Simulation summary

Within r2SCAN, CoInLa<sub>5</sub> (P4/mmm) is found to have a mean Bader charge on lanthanum atoms of 0.72 e, a mean Bader charge on cobalt atoms of -1.74 e and a mean Bader charge on indium atoms of -1.85 e.

Within r2SCAN+U, Au<sub>2</sub>GaNiO<sub>6</sub> (C2/c) is found to have a n(Ga 4p) per atom summed over filled states of 0.7, an occupied Ga 4p band center relative to the valence band maximum of -4.25 eV, a n(O 2p) per atom summed over filled states of 4.9 and an occupied O 2p band center relative to the valence band maximum of -3.41 eV.